Calculated properties

We ran r2SCAN on a neutral vacant La site in high-temperature Ir2LaSi2 (La-rich chemical potentials) and found that its formation energy is 4.57 eV.